Calculated properties

With DFT-PBE, we obtain for YFe<sub>2</sub>Cu<sub>5</sub>Al<sub>5</sub> (Cm, No. 8) a lattice constant a of 10.13 Å, a lattice constant b of 8.538 Å, a lattice constant c of 4.938 Å and a β of the conventional cell of 119.0 °.
With DFT-PBEsol, we obtain for In3AsSb2 (I-4m2) (+0.75% biaxial strain in the (001) plane) a lattice constant a of 4.553 Å, a lattice constant c of 18.90 Å, a density of 5.618 g/cm³, a mean distance to the nearest neighbour of 2.750 Å, a shortest distance from As to its first shell of neighbours of 2.690 Å and a longest distance from As to its first shell of neighbours of 2.690 Å.